Simulation summary

According to LDA on r2SCAN+rVV10 geometries, a shorted capacitor of polar (Pca21) Hf0.5Zr0.5O2 (001) between Mo(110) electrodes (8 cation planes thick, ordered alloy, bcc Mo strained to fit the film, abrupt single-domain model, polarization counted from cubic fluorite, with 1/2 O removed and 1/2 F added for each outermost cation at its top interface, at the bottom electrode) (remark: the same calculation in r2SCAN+rVV10 missed its lab check; includes any change in the interface's bonding) has a change in the electron barrier on polarization switching (pointing away from the electrode minus toward it) of 0.05 eV.